First-principles data

antifluorite potassium selenide [Fm-3m, No. 225]
functional: r2SCAN+rVV10
mean electron effective mass: 0.34 m_e

BaTcH<sub>9</sub> [P6<sub>3</sub>/mmc, No. 194]
functional: r2SCAN
mean electron effective mass: 1.30 m_e

Ca<sub>5</sub>TaN<sub>5</sub> [Pbcm, No. 57]
functional: r2SCAN
mean electron effective mass: 0.44 m_e

La2ZnRhO6 [P21/c]
functional: HSE06
mean electron effective mass: 2.60 m_e

Cs<sub>2</sub>Pb(OH)<sub>6</sub> [R-3, No. 148]
functional: r2SCAN
mean electron effective mass: 0.58 m_e

SrCa<sub>2</sub>CdBr<sub>8</sub> [P2/m, No. 10]
functional: r2SCAN+rVV10
mean electron effective mass: 0.58 m_e

Cs<sub>2</sub>TcI<sub>5</sub>Cl [I4mm, No. 107]
functional: r2SCAN+rVV10
mean electron effective mass: 2.90 m_e

orthorhombic TlPSe2S [Immm, No. 71]
functional: r2SCAN+rVV10
mean electron effective mass: 0.80 m_e

KCeBr3 [C2/m]
functional: r2SCAN+U
mean electron effective mass: 6.30 m_e

Y<sub>2</sub>MnPdO<sub>6</sub> [P2<sub>1</sub>/c, No. 14]
functional: r2SCAN+U
mean electron effective mass: 1.10 m_e

C<sub>18</sub>H<sub>9</sub>BO<sub>3</sub> [C2/c, No. 15]
functional: r2SCAN+rVV10
mean electron effective mass: 2.70 m_e

YBiO<sub>4</sub> [C2/c, No. 15]
functional: r2SCAN
mean electron effective mass: 0.39 m_e

Sn<sub>2</sub>SiS<sub>4</sub> [P2<sub>1</sub>/m, No. 11]
functional: r2SCAN+rVV10
mean electron effective mass: 0.43 m_e

Na<sub>6</sub>BeO<sub>4</sub> [P6<sub>3</sub>mc, No. 186]
functional: r2SCAN
mean electron effective mass: 0.51 m_e

Ba<sub>2</sub>CaPuO<sub>6</sub> [C2/m, No. 12]
functional: r2SCAN
mean electron effective mass: 27.00 m_e

C<sub>4</sub>H<sub>8</sub>O<sub>2</sub>S<sub>2</sub> [P2<sub>1</sub>/c, No. 14]
functional: r2SCAN+rVV10
mean electron effective mass: 1.80 m_e